Crystal  Space group  Case  Method  Remark  Bulk modulus [GPa]  expt.
CuZnAlSe3  Cm, #8  -  SG4  -  70  -
CaMg2AgSi  I4mm, #107  -  SevenNet-0 (machine-learned potential)  -  44  -
BAl3AsSb3  P3m1, #156  -  PET-OMat-S (machine-learned potential)  -  54  -
Cs2Ag2ZrSe4  P1, #1  -  PET-MAD-S 1.6+D3(BJ) (machine-learned potential)  -  19  -
VHf2NbO8  Cmm2  -  PET-OMat-S (machine-learned potential)  -  201  -
PtPdZnGa  P4mm  on the lattice of PtPdAgGa  PBEsol  -  132  -
VCuGa2  P4/mmm, #123  -  N12  -  145  -
CdPtAu6  I4/mmm  -  PBEsol  -  173  -
Ca3Ga4Pb2  C2/m  -  PET-OMat-S (machine-learned potential)  -  38  -
K3AlP2  C2/c  -  PBEsol  -  15  -
MgZrCoIn  F-43m, #216  with the lattice vectors of MgZrIrIn  r2SCAN  -  0  -
yttrium dicarbide  C2/m, #12  -  PBEsol  -  119  -
LiCu2TaSeS3  Ima2, #46  -  MACE-MPA-0 (machine-learned potential)  -  23  -
ZnHg5S2Te4  P3m1, #156  -  PET-OMat-S (machine-learned potential)  -  37  -
TiInCl6  R-3, #148  -  LDA  -  40  -
K2MgCl2I2  I4/mmm, #139  under an applied pressure of 1.5 GPa  HSE06  -  26  -
Ti2FeN  P63/mmc, #194  -  LDA  doubtful  237  -
B4SbAs3  P-43m, #215  -  GFN1-xTB (tight binding)  -  146  -
AuSbTe2  Cmmm, #65  -  WC  -  78  -
WNi8  I4/mmm, #139  -  PBEsol  -  249  -
NiPtF6  P312, #149  -  PET-OMat-S (machine-learned potential)  -  68  -
NiCd3  Pm-3m, #221  -  LDA  -  116  -
RbLiHfF6  P312, #149  -  vdW-DF-C09  -  29  -
CuNiAl  P3m1  -  PET-OMat-S (machine-learned potential)  -  132  -
Ta2Co3Cu  R-3m, #166  -  PBEsol  -  258  -
ScCrIr6  P4/mmm, #123  -  SevenNet-l3i5 (machine-learned potential)  -  315  -
Zr2Sn  P4/nmm, #129  -  PET-MAD-S 1.6 (machine-learned potential)  -  96  -
NaMgBiI6  P312  -  SevenNet-l3i5+D3(BJ) (machine-learned potential)  -  20  -
TlCuSe  P63/mmc  -  BEEF-vdW  doubtful: differences from other cells or methods may come from unequal k-meshes, smearings or other settings  37  -
C15 lanthanum dialuminide  -  -  vdW-DF  -  57  bulk modulus 69 GPa
MgTaCo6  P4/mmm, #123  -  PBEsol  -  202  -
Ba2TlVO6  R-3, #148  -  r2SCAN  doubtful: the cell is unstable against strain in DFT  145  -